Simulation summary

DFT-r2SCAN gives Pd$_5$Si in #63 an energy of formation of -0.34 eV/atom.

DFT-r2SCAN predicts that Ba3BiO6 in R-3 has an energy of formation of -2.12 eV/atom.

DFT-r2SCAN predicts that L10 manganese aluminum has an energy of formation of -0.32 eV/atom. In experiments on MnAl (phase not stated), the formation enthalpy is -43.4 kJ/mol.

r2SCAN+U predicts that Mg$_6$NiMnO$_8$ in #123 has an energy of formation of -2.67 eV/atom.

DFT-r2SCAN predicts that Mg$_3$NiGa$_3$Ge$_2$ in #189 has an energy of formation of -0.23 eV/atom.

DFT-r2SCAN gives Ca$_3$Ir$_3$Ge$_8$ in #12 an energy of formation of -0.46 eV/atom.

r2SCAN+U+rVV10 predicts that RbTlFe$_2$Br$_8$ in #2 has an energy of formation of -0.93 eV/atom.

r2SCAN+rVV10 gives C$_6$H$_3$O$_3$NI$_2$ in #2 an energy of formation of -0.09 eV/atom.

r2SCAN+rVV10 predicts that Sr₃AgN in Pm3̄m has an energy of formation of -0.46 eV/atom.

r2SCAN+rVV10 gives RbInPaCl$_6$ in #163 an energy of formation of -2.00 eV/atom.

DFT-r2SCAN gives Cs$_3$KRe$_2$O$_8$ in #12 an energy of formation of -1.94 eV/atom.

DFT-r2SCAN gives Cr$_3$CoB$_3$ in #63 an energy of formation of -0.31 eV/atom.

DFT-r2SCAN predicts that Nb$_2$Rh$_2$InSb in #122 has an energy of formation of -0.54 eV/atom.

r2SCAN+rVV10 gives Na3Ca2TaSe6 in C2/m an energy of formation of -1.54 eV/atom.

DFT-r2SCAN gives Zr5RhSb3 in P63/mcm an energy of formation of -0.83 eV/atom.

DFT-r2SCAN predicts that LaNiPdSi$_2$ in #119 has an energy of formation of -0.84 eV/atom.